Computed values

Within PBEsol, GeSi₂ (space group P3̄m1, #164) (-2.4% (0001) biaxial strain) is found to have a V/N of 20.2 Å^3/atom.

ordered Ge₀.₃₇₅Si₀.₆₂₅ (space group Pmm2, #25) ((001)-plane biaxial strain: +3%, cell clamped out of plane) was studied in PBE0 (remark: doubtful: the step to a band edge, which was taken from another method's bands, may not hold here), where its calculated smallest valence-to-conduction band gap at the same k-point equals 1.606 eV.

ordered FeCo₂In₀.₅Al₀.₅ (space group R3̄m, #166) was studied in PBE, where its V/N equals 12.5 Å^3/atom.

SnSi₅C₆ (space group Pm, #6) was studied in PBE, where its E_form equals -0.02 eV per atom.

Within r2SCAN, Mo9PtNiCu (space group P4mm) (+2.4% biaxial strain in the (001) plane) is found to have a N(E) within ~0.4 eV of E_F of 0.773 states/eV per atom, an elastic strain energy of 7.450 meV atom⁻¹ and a mean biaxial stress (tension positive) of 3.138 GPa.

Within MACE-MPA-0+D3(BJ) (machine-learned potential), Zr2S3Se (space group P-3m1) is found to have a lowest optical-branch frequency at the BZ center (negative for an imaginary mode) of 15.88 cm^-1.

Within GFN1-xTB (tight binding), Ag2IBr (space group P4/nmm) is found to have a calculated energy gap of 1.62 eV.

Within PBE+D3(BJ), ordered In₀.₅Ga₀.₅Se (space group P6̄m2, #187) is found to have an a of 3.900 angstrom, a c-axis lattice parameter of 16.23 angstrom, a volumetric mass density of 5.319 g/cc and a nearest-neighbor distance averaged over all atoms of 2.557 angstrom.

GaIn₃Sc₂N₆ (space group Cm, #8) was studied in HSE06, where its calculated energy gap equals 2.22 eV.

Within MACE-MPA-0 (machine-learned potential), RuNbN2 (space group P3m1) (at 10 GPa) is found to have a V/N of 11.2 Å^3/atom.

Within r2SCAN+rVV10, AlIn₂AsSb₂ (space group P3m1, #156) (+3% (0001) biaxial strain) is found to have an elastic strain energy of 17.75 meV atom⁻¹ and a mean biaxial stress (tension positive) of 2.979 GPa.

Measurements on SnS (Pnma) find a band gap of 1.1 eV. Within PW91, SnS (space group Pnma) is found to have a calculated energy gap of 0.66 eV.